{"compound": "Sn5Se5S", "space_group": "C2/m", "method": "PET-MAD-S 1.6 (machine-learned potential)", "shear modulus (Hill average) [GPa]": 20.67, "Young's modulus (Hill average) [GPa]": 53.60, "Poisson's ratio (Hill average)": 0.297, "longitudinal speed of sound in a polycrystal [km/s]": 3.548, "transverse speed of sound in a polycrystal [km/s]": 1.907, "elastic Debye temperature [K]": 211.1}
{"compound": "Cs2KCrBr6(110) slab", "space_group": "Fm-3m", "system": "7.9 Å thick layer", "method": "r2SCAN", "electron affinity [eV]": 3.88}